ScTi$_{13}$N$_{16}$ (P4/mmm) by r²SCAN, from the optical spectrum -> plasma frequency ω$_p$ of the free electrons 5.17 eV
BaPtSi2P (I4mm) by DFT-PBEsol -> ρ 7.37 g cm⁻³, energy relative to competing phases 28 meV atom⁻¹, DOS at the Fermi level 0.23 per eV per atom
MgMnS$_2$ (Pmn2$_1$) by r²SCAN+rVV10 -> theoretical energy gap 2.5 eV
HgMo$_3$S$_6$ (P6$_3$22), temperature: 900, bands: hse06, carriers: holes, doping: 19 by strained cells' levels (r²SCAN, without spin-orbit coupling) -> hole deformation potential Ξ$_h$ 3.6 eV
Li$_2$MgTiO$_4$ (C2/m) by r²SCAN+U -> net spin moment 0.0 Bohr magnetons per atom
Hf$_4$Pd$_3$Se (Im$\bar{3}$m) by DFT-PBEsol -> theoretical energy gap 0.0 eV
ZnBe$_4$Te$_5$ (R3m) by r²SCAN+rVV10 -> net spin moment 0.0 Bohr magnetons per atom
Sc$_{17}$Ti$_{18}$N$_{36}$ (C2/m) by DFT (r2SCAN) -> theoretical energy gap 0.0 eV
AuGaTe$_2$ (Ibam) by DFT (r2SCAN) -> ρ 7.10 g cm⁻³, energy relative to competing phases -18 meV atom⁻¹, cohesive energy of the solid 2.99 eV per atom
Zn(N$_3$)$_2$ (C2) by hybrid DFT (HSE06) -> theoretical energy gap 5.2 eV
KSn$_2$SbSe$_6$ (P$\bar{3}$1m), temperature: 600, bands: hse06, doping: 21 by Boltzmann transport with scattering in proportion to the density of states (r²SCAN's bands fitted to HSE06's, with spin-orbit coupling) -> Seebeck coefficient α with DOS-proportional scattering at an n-type doping level of 10²¹ cm⁻³ and 600 K -78 uV/K, Seebeck coefficient at 600 K and a hole concentration of 10²¹ cm⁻³ with a scattering rate proportional to the density of states 125 uV/K
HgCd3As2I3 (Pbca) by hybrid DFT (HSE06) -> enthalpy of formation -0.4 eV per atom
Ga$_6$MoO$_{12}$ (R$\bar{3}$) by DFT (r2SCAN) -> net spin moment 0.0 Bohr magnetons per atom
super-Cmcm InSb(001) surface by r²SCAN+rVV10 -> electron work function 4.6 eV [expt.: InSb (zinc blende, F-43m): work function = 4.77 eV]
In2S3 (R-3c) by r²SCAN+rVV10 -> elastic shear modulus 28 GPa, modulus of elasticity in tension 76 GPa
ScZrN$_2$ (R$\bar{3}$m), spin-orbit: if heavy by anisotropic Eliashberg theory in r²SCAN -> r2SCAN superconducting critical temperature from the anisotropic Eliashberg equations with any spin–orbit coupling (SOC) correction applied 4.1 K
Ti$_4$ReN$_2$ (I4/mmm) by DFT (r2SCAN) -> volume per atom 12 Å^3/atom
ReAsSe (Pmn2$_1$) by HSE06 with spin-orbit coupling -> difference between the direct and fundamental band gaps (HSE06+SOC) 0.09 eV, SOC-induced band gap narrowing (HSE06) -0.08 eV
Zn$_3$AsI$_3$ (Pmm2) by r²SCAN+rVV10 -> K$_0$ 30 GPa
V$_2$CH (P3m1) by DFT (r2SCAN) -> r2SCAN square-wire resistivity ρ (w = 8 nm, T = 300 K) 24.1 μΩ·cm
Zr$_6$TaSbO$_{17}$(101) surface (Ima2) by DFT (r2SCAN) (remark: may be polar) -> specific surface energy 1.8 J m⁻²
Ag$_2$ZnGeTe$_4$ (Pc) by r²SCAN+rVV10 -> enthalpy of formation -0.2 eV per atom
Nb2C (P-3m1) by DFT-PBEsol -> bulk resistivity at room temperature 35 μΩ·cm [expt.: Nb2C (hcp, P63/mmc): resistivity = 65 μΩ cm (298 K)]
DyPtIn (P$\bar{6}$2m) by anisotropic Eliashberg theory in r²SCAN -> Tc within anisotropic Migdal-Eliashberg theory at the r2SCAN level 3.9 K